First-principles data

r2SCAN+rVV10 predicts that a TiAl(101) coating on NaCl(001) has an interlayer distance at the interface of 2.87 Å.
r2SCAN with HSE06 band edges predicts that a Nb₃Sn/AlN(10-10) stack (remark: this method failed its lab check) has a barrier height ΦBn of 2.68 eV and a barrier height ΦBp of 2.93 eV.
r2SCAN+rVV10 predicts that a cubic Cr(110)/monoclinic Sc₂Si₂O₇(010) stack has a d_min (film–substrate) of 2.04 Å and an interface dipole potential step ΔV of 1.84 eV.
r2SCAN meta-GGA gives Tl3Lu on amorphous HfSiO4 (remark: a learned potential made the glass) a work function of the separated electrode of 3.479 eV and an unrelaxed W_sep of 0.903 J m-2.
r2SCAN with HSE06 band edges predicts that a HfSi/Si(111) stack, with Sr segregated at the interface (remark: this method failed its lab check) has a barrier height ΦBn of 0.17 eV and a barrier height ΦBp of 0.95 eV.
HSE06 hybrid DFT predicts that La substituting for Ge or Si at the SiO₂/Si₀.₇₅Ge₀.₂₅(001) interface (areal density 1.66 × 10¹⁴ cm⁻²) (remark: energies inside the insulator are largely the cost of charging the slab; a lone dopant may differ; an idealized interface; this method failed its lab check) has an energy at the Si site in bulk Si₀.₇₅Ge₀.₂₅ relative to the main interface site of 1.34 eV, a relative energy E_rel at the silicon site in the 1st atomic plane of Si₀.₇₅Ge₀.₂₅ (main interface site taken as zero) of 0.00 eV and a ΔE(X_Si, interface) vs. main interface site of 0.21 eV.
r2SCAN+rVV10 predicts that Fd-3m ScNi2(100) on C2/m HgCdO2(11-1) has a d_min (film–substrate) of 1.86 Å and an interface dipole potential step ΔV of -1.07 eV.
r2SCAN+rVV10 gives a cubic GaP(110)/cubic RuSi(110) stack a work per unit area to separate the interface into two free surfaces of 1.88 J m-2, a d_min (film–substrate) of 2.28 Å and an interface dipole potential step ΔV of -0.77 eV.
r2SCAN+rVV10 with HSE06 band edges predicts that the cubic InAs(100)/orthorhombic MoO₃(100) interface has a valence band discontinuity ΔEv (positive if higher in InAs) of 2.94 eV and a conduction band discontinuity ΔEc (positive if higher in InAs) of 0.03 eV.
r2SCAN+rVV10 with HSE06 band edges predicts that Pnna GeAsSe(001) on P21/c TaON(100) has a valence band discontinuity ΔEv (positive if higher in GeAsSe) of 1.32 eV and a conduction band discontinuity ΔEc (positive if higher in GeAsSe) of 0.52 eV.
r2SCAN+rVV10 gives a cubic TaIr₃(110)/cubic Tl₂PtCl₆(110) stack a d_min (film–substrate) of 2.35 Å and an interface dipole potential step ΔV of -1.36 eV.
r2SCAN+rVV10 predicts that a hexagonal Ta₂GaC(0001)/monoclinic As₂Te₃(100) stack has a d_min (film–substrate) of 2.52 Å and an interface dipole potential step ΔV of 0.54 eV.
r2SCAN with HSE06 band edges predicts that a CuS₂/AlGaN₂(000-1) stack (remark: this method failed its lab check) has a barrier height ΦBn of 3.12 eV and a barrier height ΦBp of 1.06 eV.
r2SCAN with HSE06 band edges predicts that an ErAu/AlN(0001) stack (remark: this method failed its lab check; 4f levels left out) has a barrier height ΦBn of 2.60 eV and a barrier height ΦBp of 3.01 eV.
r2SCAN+rVV10 gives a tetragonal Ta₂B(101)/tetragonal TiAl₃(001) stack a work per unit area to separate the interface into two free surfaces of 4.26 J m-2, a d_min (film–substrate) of 2.32 Å and a work function difference (Ta₂B minus TiAl₃) of -0.67 eV.
r2SCAN meta-GGA gives amorphous Si0.7Ca0.3O1.7 on GaAs (remark: a learned potential made the glass; this method failed its lab check) a mass density of the insulator of 2.400 g/cm3 and an insulator ε∞ of 2.329.
HSE06 + SOC predicts that the junction between Ge and HgZnS (Hg fraction 0.4375), strained to GaAs (110) has a valence band discontinuity ΔEv (positive if higher in Ge) of 1.521 eV, a computed energy gap of Ge of 0.711 eV and a computed energy gap of Hg₀.₄₃₇₅Zn₀.₅₆₂₅S of 1.693 eV.
r2SCAN+rVV10 with HSE06 band edges predicts that cubic Cr(110)/cubic LaAlO₃(110) (remark: this method failed a lab check: a barrier's change between two metals on one substrate) has a barrier height ΦBn of 0.90 eV and a barrier height ΦBp of 3.97 eV.
r2SCAN with HSE06 band edges gives an IrSn/Ga₂AsP(001) stack (remark: this method failed its lab check) a barrier height ΦBn of 1.21 eV and a barrier height ΦBp of 0.60 eV.
r2SCAN+rVV10 predicts that a monoclinic MoO₂(010)/orthorhombic Ca₃VN₃(010) stack (remark: this method failed a lab check: work of separation) has a work per unit area to separate the interface into two free surfaces of 1.16 J m-2.
r2SCAN meta-GGA gives a ZrRh₃/3C-SiC(100) stack an interfacial energy per unit area (γ_int) of 1.46 J m-2.
r2SCAN+rVV10 with HSE06 band edges gives the tetragonal ZnSnSb₂(110)/cubic ZnTe(110) interface (remark: not checked against measurements) a valence band discontinuity ΔEv (positive if higher in ZnSnSb₂) of 0.83 eV and a conduction band discontinuity ΔEc (positive if higher in ZnSnSb₂) of -0.84 eV.
a dielectric-dependent hybrid + SOC gives the junction between β-Al₁.₂₅In₀.₅Ga₀.₂₅O₃ and β-Ga₂O₃, strained to β-Ga₂O₃ (001) (remark: this method failed a lab check: barrier for holes) a valence band discontinuity ΔEv (positive if higher in β-Al₁.₂₅In₀.₅Ga₀.₂₅O₃) of -0.145 eV.
r2SCAN with HSE06 band edges predicts that a V₃Ir/AlGaSb₂(110) stack (remark: this method failed its lab check) has a barrier height ΦBn of 0.49 eV and a barrier height ΦBp of 0.36 eV.